Computed values

At the DFT-r2SCAN level, Ta3Nb4Mo [P4/mmm] shows a mean Bader atomic volume of tantalum of 18.7 Å^3, a mean Bader atomic volume of niobium of 16.7 Å^3 and a mean Bader atomic volume of molybdenum of 18.7 Å^3.